Simulation summary

DFT (PBEsol) gives AlInSb2 in R3m an energy relative to the F-43m order of 0.009 meV/atom.

DFT (PBEsol) predicts that TiZr2Hf2O10 in R-3m has a mean electron effective mass of 2.97 electron masses.

DFT-LDA gives LiPbAlBi2 in Pmmm (+3.6% biaxial strain in the (001) plane) a lattice constant a of 3.556 Å, a lattice constant b of 4.843 Å, a lattice constant c of 8.957 Å, a density of 7.096 g/cm³, a mean distance to the nearest neighbour of 2.876 Å and a shortest distance from Pb to its first shell of neighbours of 3.004 Å.

revTPSS gives Li2VNbO6 in R3 (remark: doubtful: it includes the strain energy of another functional's geometry) a formation energy of -2.31 eV per atom.

HSE06@PBE gives Zr2HfPb3O9 in P3m1 (+3% biaxial strain in the (0001) plane) a theoretical smallest direct gap of 4.030 eV.

DFT (PBE) gives GaScN2 in P3m1 (remark: without LO-TO splitting) a highest zone-center phonon frequency of 601 cm⁻¹.

r2SCAN meta-GGA predicts that Al6N5P in P3m1 (-1% biaxial strain in the (0001) plane) has a density of states within about 0.4 eV of the Fermi level of 0.062 states/eV per atom, an energy relative to the unstrained cell of 2.591 meV/atom and a mean in-plane stress, positive in tension of -3.241 GPa.

optB86b-vdW predicts that AuCs2PBr6 in P4/mmm (on the lattice of Cs2AuPI6) (remark: doubtful: the k-mesh, or the interpolation on it, may be too coarse) has a density of states within about 0.2 eV of the Fermi level of 0.189 states/eV per atom.

DFT (PBEsol) gives SrCaGaNbO6 in I-4 a theoretical smallest direct gap of 3.649 eV.

DFT (PBEsol) gives SnZrSr2O6 in P4/mmm a theoretical smallest direct gap of 3.394 eV.

DFT (PBE) predicts that HfO2 in Pnma (on the lattice of TiO2) (remark: without LO-TO splitting) has a highest zone-center phonon frequency of 872 cm⁻¹. As measured, unstrained HfO2 (monoclinic, P21/c) has a highest zone-centre phonon of 774 cm⁻¹ (highest Raman-active mode, Raman spectroscopy).

MACE-MPA-0+D3(BJ) (machine-learned potential) gives Sn3S4Se2 in P3m1 (+1.2% biaxial strain in the (0001) plane) a volume of 23.9 Å³ per atom.

DFT (PBE) gives AlGaAs2 in P3m1 (P3m1 order with 50% unlike pairs) a volume of 23.8 Å³ per atom.

DFT (PBEsol) gives Nb3Ru2Al7 in Fmmm (-1% biaxial strain in the (100) plane) a volume of 15.1 Å³ per atom.

DFT-LDA predicts that Ga5PbP4 in R3m has a formation energy of -0.24 eV per atom.

DFT (PBE) gives an atomically thin sheet of Sn3PbO4 (remark: doubtful) an electron affinity of 2.67 eV.

DFT (PBE) predicts that Mg2LaTaO6 in R-3 (remark: doubtful) has a mean electron effective mass of 1.57 electron masses.

SCAN gives Fe3LaBa2O9 in P-3m1 a density of states within about 0.4 eV of the Fermi level of 0.222 states/eV per atom, a spin polarisation near the Fermi level of -12.28 % and a largest spin moment on one atom of 3.431 μB.

DFT (PBE) gives Nb2TaHf3C6 in P-3m1 (-1.2% biaxial strain in the (11-20) plane) a density of states within about 0.4 eV of the Fermi level of 0.288 states/eV per atom, an energy relative to the unstrained cell of 7.396 meV/atom and a mean in-plane stress, positive in tension of -7.766 GPa.

DFT (PBE) predicts that RuMnGe2Si2 in Cmce has a volume of 14.8 Å³ per atom.

DFT (PBE) gives hexagonal delafossite CuScO2 (+2.4% biaxial strain in the (10-10) plane) a lowest optical phonon at the zone centre (negative if imaginary) of 53.18 cm⁻¹.

MACE-MPA-0+D3(BJ) (machine-learned potential) gives ZnCdMg2O4 in P3m1 (P3m1 order with 10% unlike pairs) an energy relative to the P3m1 order with 40% unlike pairs of 6.286 meV/atom.

DFT (PBEsol) gives CdS in P6_3mc (on the lattice of CdSe) a hole mass (harmonic mean over directions) of 0.292 m_e, a shear modulus (Hill average) of 19.38 GPa, a Young's modulus (Hill average) of 48.34 GPa, an elastic constant C11 of 59.48 GPa and an elastic constant C12 of 20.90 GPa. In the lab, unstrained CdS (B4 (α-ZnS type), P63mc) shows a C11 of 84.31 GPa (300 K). In the lab, unstrained CdS (P63mc) shows a hole mass of 0.8 m_e (300 K) and a Young's modulus of 41 GPa (polycrystal, 298 K). In the lab, unstrained CdS (hexagonal, P63mc) shows a shear modulus of 15 GPa (293 K, polycrystal average from single-crystal data) and a C12 of 53.21 GPa (single crystal, 298 K).

DFT-LDA predicts that Al3In in I4/mmm (+2% biaxial strain in the (001) plane) (remark: doubtful: the k-mesh, or the interpolation on it, may be too coarse; without LO-TO splitting) has a highest zone-center phonon frequency of 249 cm⁻¹.